| formula | symmetry | case | theory | work function [eV] | lab value |
|---|---|---|---|---|---|
| (1 1 -2)-oriented lanthanum diphosphide surface | P21/c | - | r2SCAN+rVV10 | 4.2 | - |
| PrOsGe | P4/nmm | (001) surface | r2SCAN meta-GGA | 2.2 | - |
| CrSi2 | I4/mmm | (001) surface, no spin | DFT (PBE) | 4.4 | CrSi2 (C40, P6222): work function = 3.9 eV |
| (0 1 0)-oriented Nb3Os2CuSn3 surface | Cc | - | r2SCAN meta-GGA | 4.4 | - |
| (1 1 0)-oriented Pt2ZnAl surface | Fm-3m | - | r2SCAN meta-GGA | 5.0 | - |
| HfOs | Pm-3m | (110) surface | r2SCAN meta-GGA | 4.5 | - |
| Ba2Rh | Fm-3m | (331) surface | DFT (PBE) | 2.3 | - |
| (10-12)-oriented AlB2-type BaGa2 surface | - | - | DFT (PBE) | 2.6 | - |
| (1 1 2)-oriented CaPdH2 surface | P4/mmm | - | r2SCAN+rVV10 | 3.0 | - |
| (0 0 1)-oriented CsRuGe surface | P4/nmm | - | DFT (PBE) | 1.6 | - |
| (10-10)-oriented tungsten tetraboride surface | P63/mmc | - | r2SCAN meta-GGA | 5.4 | - |
| Hf2S | P-3m1 | (0001) surface | r2SCAN meta-GGA | 4.9 | - |
| (10-12)-oriented titanium monoarsenide surface | P63/mmc | - | r2SCAN meta-GGA | 3.6 | - |
| B2 YCd | Pm-3m | (110) surface | DFT (PBE) | 3.6 | - |
| (1 1 1)-oriented LaB2C2 surface | P4/mbm | - | r2SCAN+rVV10 | 2.6 | - |
| (0001)-oriented BaNiP surface | P63/mmc | no spin | DFT (PBE) | 1.6 | - |
| (2 1 1)-oriented NbRe surface | Pm-3m | - | DFT (PBE) | 4.0 | - |
| (10-10)-oriented CsPt surface | P63/mmc | - | DFT (PBE) | 1.6 | - |
| (0 1 0)-oriented SrMg2Pd surface | Cmcm | - | r2SCAN+rVV10 | 2.6 | - |
| (1 0 0)-oriented δ-niobium(III) nitride surface | - | - | r2SCAN+rVV10 | 3.1 | NbN (Fm-3m): work function = 4.72 eV (MOCVD film, few at.% C and O) |
| (1 1 0)-oriented inverse perovskite Ba3PbO surface | - | - | DFT (PBE) | 1.7 | - |
| (1 0 3)-oriented Hf4IrTl surface | P4/mmm | - | r2SCAN meta-GGA | 4.2 | - |
| (1 1 1)-oriented alpha-pentatantalum trisilicide surface | - | - | r2SCAN meta-GGA | 4.3 | - |
| (0001)-oriented Na2Bi3Te6 surface | R-3m | - | r2SCAN meta-GGA | 5.8 | - |